DFT results

Calculations on a Ga atom (bonded to 4 O; 3.10 Å from the defect) at an O vacancy (charge +2; the missing O was bonded to 1 Ga and 3 Zn; nearest metals Zn at 2.1 Å, Zn at 2.1 Å, Ga at 2.1 Å, Zn at 2.3 Å and Ga at 3.1 Å) in amorphous-phase InGaZnO4 with LAK on r²SCAN geometries (remark: such values missed their lab check; a learned potential made the glass) yield a ⁷¹Ga quadrupole coupling C_Q (eQV_zz/h) of 13.8 MHz.